Calculated properties

MgTi5 [P-6m2] by SG4 → calculated band gap 0.00 eV